| Formula | Space group | Method | Remark | Magnetic moment [μB per atom] |
|---|---|---|---|---|
| Ca<sub>2</sub>Sn | P-62m, hexagonal | r²SCAN | - | 0.00 |
| Co<sub>4</sub>Mn<sub>4</sub>Si<sub>7</sub>PN<sub>16</sub> | P-4, tetragonal | r²SCAN | - | 0.28 |
| Cu<sub>2</sub>Ge<sub>2</sub>O<sub>5</sub> | R-3m, rhombohedral | r²SCAN | the magnetic order is undecided | 0.06 |
| Mn<sub>2</sub>Pd<sub>2</sub>H | Cmce, orthorhombic | r²SCAN | - | 0.00 |